DFT results

FeCo5 (space group P4/mmm), (110) surface, 6.9 Å film by rev-vdW-DF2 -> density of states N(E) averaged over approximately E<sub>F</sub> ± 0.2 eV 1.249 states/eV per atom, spin polarization around the Fermi energy -69.99 %, maximum local spin moment 2.829 μB
Si3Te4 (space group C2/m) by r²SCAN -> ΔH<sub>f</sub> 0.17 eV/atom
La<sub>2</sub>Cu<sub>3</sub>Si (space group P6<sub>3</sub>/mmc), (10-10) facet, 14.3 Å thick film by r²SCAN+rVV10 -> density of states N(E) averaged over approximately E<sub>F</sub> ± 0.2 eV 0.535 states/eV per atom
PdAgSn<sub>4</sub> (space group P4/mmm), (1 0 1) facet, 3.8 Å thick film by HISS (remark: doubtful) -> WF 4.39 eV